Calculated properties

Ni2Mg (Pnma) / HSE / density of states within about 0.4 eV of the Fermi level: 0.482 states/eV per atom
Ba2Si3O8 (C2/m) / r²SCAN / calculated smallest direct gap: 4.184 eV